[PET-OMAD-S (machine-learned potential)] GaLiGe [No. 216]: formation energy = -0.29 eV/atom
[SCAN] ScP2 [No. 191]: formation energy = -0.51 eV/atom
[PBEsol] ZrGeC2 [No. 160]: formation energy = 0.27 eV/atom
[MACE-MPA-0+D3(BJ) (machine-learned potential)] Al2YScN4 [No. 99]: formation energy = -1.48 eV/atom